Formula  Space group  Case  Functional  Result
IrB3  P63/mmc  C substituting for B (6-fold site), 1 in 54  r2SCAN+D3(BJ)  near-Fermi-level density of states (DOS, window half-width ≈ 0.4 eV) 0.380 states/eV per atom
Sc2GeTe  No. 160  -  r2SCAN  near-Fermi-level density of states (DOS, window half-width ≈ 0.4 eV) 0.262 states/eV per atom
Pd12WV2  No. 87  -  r2SCAN  near-Fermi-level density of states (DOS, window half-width ≈ 0.4 eV) 0.844 states/eV per atom; mixing energy relative to VPd4 and WPd4 in the I4/m structure -0.954 meV per atom
Ni9VSc2  No. 123  substitutional tungsten on the vanadium site (W_V), 1 out of 4  LDA  near-Fermi-level density of states (DOS, window half-width ≈ 0.4 eV) 0.628 states/eV per atom
Al6Cu3Ni2Pt  No. 42  substitutional gold on the copper site (Au_Cu) (next to 8 Al, 4 Cu and 2 Ni), 1 out of 6  HSEsol  near-Fermi-level density of states (DOS, window half-width ≈ 0.4 eV) 0.183 states/eV per atom
PtY2Si3  No. 191  substitutional gold on the platinum site (Au_Pt), 1 out of 4  PBEsol  near-Fermi-level density of states (DOS, window half-width ≈ 0.4 eV) 0.337 states/eV per atom
AlPd14Hf  No. 123  neutral carbon interstitial defect (C_i), 32-atom supercell  HSE12s  near-Fermi-level density of states (DOS, window half-width ≈ 0.4 eV) 0.502 states/eV per atom
dimolybdenum trisulfide  No. 11  -  PBEsol  near-Fermi-level density of states (DOS, window half-width ≈ 0.4 eV) 0.410 states/eV per atom
InNbTaC  No. 187  neutral tantalum on the indium site (Ta_In) (next to 6 In and 6 Ta), 32-atom supercell  r2SCAN  near-Fermi-level density of states (DOS, window half-width ≈ 0.4 eV) 0.372 states/eV per atom
W2NiCoP4  No. 164  neutral tungsten vacancy defect (Vac_W), 32-atom supercell  revTPSS  near-Fermi-level density of states (DOS, window half-width ≈ 0.4 eV) 0.353 states/eV per atom
CuNi2Te2S4  No. 8  -  SG4  near-Fermi-level density of states (DOS, window half-width ≈ 0.4 eV) 0.560 states/eV per atom
Ni6CoFeB4  No. 38  -  r2SCAN  near-Fermi-level density of states (DOS, window half-width ≈ 0.4 eV) 0.675 states/eV per atom; electron spin polarization in an energy window around E_F -29.49 %; largest atomic spin magnetic moment 2.470 μB